{"formula": "cubic Sc2O3", "case": "Al_{Sc}–F_{O}, most stable geometry for each charge state", "xc": "HSE06", "remark": "the supercell may bias an open shell's anisotropy; not checked against measurements", "thermodynamic transition level ε(0/-1) relative to the valence band maximum at a hydrostatic volumetric strain of -1.5% [eV]": 5.443, "thermodynamic transition level ε(0/-1) relative to the valence band maximum at a hydrostatic volumetric strain of +1.5% [eV]": 5.346, "defect level (0/-1) above E_v with -2% biaxial strain in the (001) plane, in the energetically preferred orientation [eV]": 5.388, "Fermi level above E_V at which the stable charge state changes between 0 and -1, for the lowest-energy defect orientation at -1% strain under uniaxial stress along [110] [eV]": 5.384, "Fermi level above E_V at which the stable charge state changes between 0 and -1, for the lowest-energy defect orientation at +1% strain under uniaxial stress along [110] [eV]": 5.356}
{"formula": "rutile SnO2, clean (110) surface", "case": "ordered monolayer of the thiol C7H8S (R-SH → RS* + H*, R = benzyl, H* on a surface anion), 2.33 molecules/nm², 1 per cell", "xc": "rev-vdW-DF2", "remark": "this kind of calculation missed its lab check; sensitive to the slab's thickness; such tilts were far too large", "off-normal tilt of the molecular chains [°]": 67}